anatase TiO2 with 4 Sb for Ti and 1 Ti vacancy in 16 formula units, lowest arrangement found, stress-free, space group P1 by r²SCAN+rVV10 (remark: not checked against measurements) → relative contribution of O orbitals to the VB edge 0.93, relative contribution of Ti orbitals to the VB edge 0.05, Ti contribution to the conduction band minimum 0.91, O contribution to the conduction band minimum 0.08
perovskite NaTaO3, (110) film at 0% biaxial strain, space group P-1 by r²SCAN+rVV10 (remark: not checked against measurements) → relative contribution of O orbitals to the VB edge 0.98, Ta contribution to the conduction band minimum 0.95, O contribution to the conduction band minimum 0.05
Sb-substituted anatase TiO2 with 4 of the Ti atoms replaced and 1 removed in every 12 formula units, energetically preferred among sampled configurations, mechanically free, P1 structure by r²SCAN+rVV10 (remark: not checked against measurements) → relative contribution of O orbitals to the VB edge 0.95, Ti contribution to the conduction band minimum 0.91, O contribution to the conduction band minimum 0.07
anatase TiO2 supercell of 16 formula units with 1 Sc substituting for Ti and 1 Cl for O, unstressed, most stable arrangement identified, Pm space group by r²SCAN+rVV10 (remark: not checked against measurements) → relative contribution of O orbitals to the VB edge 0.94, Ti contribution to the conduction band minimum 0.97